- the reaction Ru(CH3)Cp(CO)2* → Ru(CH3)(CO)2* + (Cp)* on Ru(0001): harmonic transition-state theory on rev-vdW-DF2 (remark: this method missed its lab check on barriers; it probably has a faster way to split; DFT didn't follow the whole path) log10 of the forward rate constant in s⁻¹ at 200 °C 6.0, log10 of the forward rate constant in s⁻¹ at 300 °C 7.3, log10 of the forward rate constant in s⁻¹ at 400 °C 8.2, log10(k_rev/s⁻¹) at 300 °C, per site at unit coverages -3.2, log10 of the fraction of gas-phase collisions with the surface that lead to reaction at 300 °C 0.0